Q: What does DD-RSH-CAM give for Te on the C site (Te_C) in 3C-SiC (F-43m, #216) (remark: this charge state isn't settled)?
A: The r_min(Te–Si), charge state q = 0 is 2.37 Å and the off-centre displacement of the Te atom at charge 0 is 0.02 Å.